Simulation summary

* clean NiSi(010) (Pnma setting, b the shortest axis), surface Ni atom (bonded to H and 5 Si, and to Ge of the adsorbate; 0.2 Å above the adsorbate-free surface's top heavy atom) beside reacted GeH4 (split into GeH3 (on Ni and Si) and H (on Si)), 0.89 nm⁻² coverage: PBEsol ΔSCF on r²SCAN+rVV10 geometries (remark: its lab check passed, but had no case like this; the thin slab distorts; the surface is metastable, as it has a lower form; other products may be lower) Ni 2p3/2 binding energy shift relative to the substrate peak -0.56 eV